- monoclinic Pt2Cu3 (space group No. 6), N_{i}^{×} center, supercell size: 30 atoms, chemical potential limit: Cu-rich: r²SCAN+SOC (remark: doubtful: it includes the strain energy of another functional's geometry) ΔEf 2.4 eV
- tetragonal Zr2Ni2Sn (space group No. 136), (100) surface, 3.5 Å thick film: vdW-DF workfunction 3.3 eV
- tetragonal RhPdIn2 (space group No. 123), Cd_{In} center, sublattice concentration 1/16: optB88-vdW DOS within ~0.4 eV of EF 0.434 states/eV per atom
- cubic Hf2MoPd (space group No. 225), Hf_{Mo}^{×} center, relative to the pure elements, supercell of 32 atoms: PET-MAD-S 1.6 (machine-learned potential) ΔEf 1.6 eV
- orthorhombic CrMoPt2Pd2 (space group No. 25): MS1 DOS within ~0.4 eV of EF 0.757 states/eV per atom
- tetragonal TiAuIn2 (space group No. 123), In_{Au}^{×} center, 32-atom host supercell: r²SCAN+SOC DOS within ~0.4 eV of EF 0.475 states/eV per atom
- trigonal ordered Hf0.75Ti0.25S0.5Se1.5 (space group No. 156), V_{Hf}^{×} center (site 1 of 3), 48-atom host supercell: MGGAC (remark: doubtful: the moment doesn't fit the electron count, so bands are partly filled on this k-mesh) calculated E_LUMO − E_HOMO 0.000 eV
- cubic PdSbF6 (space group No. 225), (001) surface, 12.5 Å thick film: WC (remark: doubtful: this method may have relaxed the cell to another structure than the given one) DOS within ~0.2 eV of EF 0.311 states/eV per atom